Simulation summary

amorphous In-Ga-O with In:Ga = 1:5, Ga atom (bonded to 4 O; to 5 O without the defect; 3.02 Å from the defect) at an O vacancy (charge +2; the missing O was bonded to 1 In and 2 Ga; nearest metals Ga at 1.7 Å, Ga at 2.3 Å, In at 2.5 Å, Ga at 3.0 Å and Ga at 3.2 Å) by DFT (r2SCAN) (remark: such values missed their lab check; a learned potential made the glass; the sign means little, as η is near 1) -> quadrupole coupling C_Q of ⁷¹Ga 14.3 MHz, field-gradient asymmetry η 1
amorphous phase of In-Ga-Zn-O with 2:3:1 cation stoichiometry, Ga atom (bonded to 5 O; 3.73 Å from the defect) at interstitial H (charge -1; as a hydroxyl; nearest metals Ga at 2.3 Å, In at 2.7 Å, In at 2.8 Å, In at 3.1 Å and Ga at 3.2 Å) by DFT (r2SCAN) (remark: such values missed their lab check; a learned potential made the glass; it may ionize in a larger cell; metals trap two of the electrons, and in HSE06 such forms are almost never as stable as charge +1) -> quadrupole coupling C_Q of ⁷¹Ga -5.5 MHz, field-gradient asymmetry η 0.60
amorphous Ga-Zn-O with Ga:Zn = 2:1, Ga atom (bonded to 4 O; 2.88 Å from the defect) at interstitial H (charge -1; as H on metal; nearest metals Ga at 1.5 Å, Zn at 2.4 Å, Ga at 2.5 Å, Ga at 2.9 Å and Ga at 3.3 Å) by LAK on r2SCAN geometries (remark: such values missed their lab check; a learned potential made the glass; usually not the lowest form at this charge) -> quadrupole coupling C_Q of ⁷¹Ga 15.9 MHz
amorphous Ga-Zn oxide (Ga:Zn = 1:1), Ga atom (bonded to 4 O; 3.60 Å from the defect) at an O vacancy holding one H (charge +1; as H on metal; the missing O was bonded to 2 Ga and 1 Zn; nearest metals Ga at 1.8 Å, Zn at 2.0 Å, Ga at 3.1 Å, Ga at 3.5 Å and Zn at 3.6 Å) by LAK on r2SCAN geometries (remark: such values missed their lab check; a learned potential made the glass) -> quadrupole coupling C_Q of ⁷¹Ga 26.2 MHz
Ga2O3 in the amorphous phase, Ga atom (bonded to 4 O; to 5 O without the defect; 3.86 Å from the defect) at an O vacancy holding two H (charge +2; as one H on metal and a hydroxyl; the missing O was bonded to 3 Ga; nearest metals Ga at 1.9 Å, Ga at 2.3 Å, Ga at 2.5 Å, Ga at 2.7 Å and Ga at 2.9 Å) by LAK on r2SCAN geometries (remark: such values missed their lab check; a learned potential made the glass) -> quadrupole coupling C_Q of ⁷¹Ga 16.0 MHz
amorphous In-Ga-O with In:Ga = 1:2, Ga atom (bonded to 4 O; 3.55 Å from the defect) at interstitial H (charge +1; as a hydroxyl; nearest metals Ga at 2.4 Å, Ga at 2.4 Å, Ga at 3.0 Å, Ga at 3.1 Å and In at 3.4 Å) by DFT (r2SCAN) (remark: such values missed their lab check; a learned potential made the glass) -> quadrupole coupling C_Q of ⁷¹Ga -14.8 MHz, field-gradient asymmetry η 0.88
amorphous phase of In-Ga-Zn-O with 1:4:1 cation stoichiometry, Ga atom (bonded to 4 O; 3.50 Å from the defect) at an O vacancy holding two H (charge 0; as two H on metals; the missing O was bonded to 2 Ga and 1 Zn; nearest metals Ga at 1.8 Å, Ga at 2.4 Å, Zn at 2.6 Å, Ga at 3.0 Å and Ga at 3.6 Å) by LAK on r2SCAN geometries (remark: such values missed their lab check; a learned potential made the glass; includes a lasting rearrangement of the glass) -> quadrupole coupling C_Q of ⁷¹Ga 9.2 MHz
amorphous phase of In-Ga-Zn-O with 1:3:2 cation stoichiometry, Ga atom (neighbours O at 1.82, 1.86 and 1.90 Å; H at 1.60 Å; nearest metal In at 2.97 Å; 1.6 Å from the defect) at an O vacancy holding one H (charge -1; as H on metal; the missing O was bonded to 2 In, 1 Ga and 1 Zn; nearest metals Ga at 2.1 Å, In at 2.2 Å, Zn at 2.2 Å, In at 2.4 Å and Zn at 3.2 Å) by DFT (r2SCAN) (remark: such values missed their lab check; a learned potential made the glass; it may ionize in a larger cell; metals trap two of the electrons, and in HSE06 such forms are almost never as stable as charge +1) -> quadrupole coupling C_Q of ⁷¹Ga -17.6 MHz, field-gradient asymmetry η 0.56
amorphous Ga-Zn-O with Ga:Zn = 5:1, Ga atom (bonded to 4 O; 2.70 Å from the defect) at interstitial H (charge -1; as H on metal; nearest metals Zn at 1.6 Å, Ga at 1.8 Å, Ga at 2.7 Å, Ga at 2.8 Å and Ga at 2.8 Å) by DFT (r2SCAN) (remark: such values missed their lab check; a learned potential made the glass; usually not the lowest form at this charge) -> quadrupole coupling C_Q of ⁷¹Ga 8.3 MHz, field-gradient asymmetry η 0.10
a-InGaZnO4 model prepared by cooling at 3 K/ps, Ga atom (bonded to 5 O; to 4 O without the defect; 3.79 Å from the defect) at an O vacancy holding two H (charge +2; as one H on metal and a hydroxyl; the missing O was bonded to 2 In and 2 Zn; nearest metals In at 2.1 Å, In at 2.1 Å, Zn at 2.2 Å, Zn at 2.5 Å and Ga at 3.4 Å) by LAK on r2SCAN geometries (remark: such values missed their lab check; a learned potential made the glass) -> quadrupole coupling C_Q of ⁷¹Ga 26.5 MHz
amorphous In-Ga oxide (In:Ga = 1:1), Ga atom (neighbours O at 1.83, 1.83 and 1.86 Å; H at 1.56 Å; nearest metal Ga at 3.13 Å; 1.56 Å from the defect) at an O vacancy holding one H (charge +1; as H on metal; the missing O was bonded to 2 In and 2 Ga; nearest metals Ga at 1.6 Å, In at 2.2 Å, In at 2.3 Å, Ga at 2.6 Å and Ga at 3.6 Å) by HSE06 on r2SCAN geometries (remark: such values missed their lab check; a learned potential made the glass) -> quadrupole coupling C_Q of ⁷¹Ga -12.5 MHz, field-gradient asymmetry η 0.57
amorphous In-Ga-Zn oxide (In:Ga:Zn = 1:3:6), Ga atom (bonded to 4 O at 1.78 to 1.95 Å), defect-free, quenched sample 6 by r2SCAN with semicore states (remark: such values missed their lab check; a learned potential made the glass) -> quadrupole coupling C_Q of ⁷¹Ga -32.6 MHz